Computed values

monoclinic Ag3Zn3Al2 [C2/m, no. 12], (010) face, 9.1 Å film
functional: r²SCAN
calculated band gap: 0.00 eV

monoclinic SrAlVO5 [C2/c, no. 15], neutral missing O atom (Va_O) (4-fold site), 32-atom cell, from the pure elements
functional: PBEsol
defect formation energy: 5.89 eV